Calculated properties

crystal, system, functional, remark, +4/0 ionization level above the VBM of bixbyite In2O3 [eV]
H-decorated N_O defect in the near-interface region of a-Al2O3 on bixbyite In2O3(001), "distance to interface 1: 0.1 Å, bixbyite In2O3 side", r2SCAN, one site in one model; the passivant doesn't stay bonded at the defect; includes a wider rearrangement of the stack; the same calculation in HSE06 missed its lab check, 0.37